First-principles data

formula & space group & system & observed & theory & remark & surface energy [J/m²] \\
\hline
(100) intermetallic CoPdNi$_2$ surface & I$\bar{4}$m2 & 7.1 Å film & - & HISS & doubtful: it includes the strain energy of another functional's geometry & 1.14 \\
low cristobalite (SiO$_2$) & - & (001) face, 7.0 Å film & SiO2 (phase not stated): mean surface energy = 0.307 J/m² (silica) & HSE06 & - & 2.13 \\
(0001) alpha-Ga$_2$O$_3$ surface & R$\bar{3}$c & 9.0 Å film & - & SevenNet-l3i5+D3(BJ) (machine-learned potential) & - & 1.21 \\
Al3AsSb2 & I-4m2 & (100) surface, 10.6 Å film & - & r2SCAN & - & 0.68 \\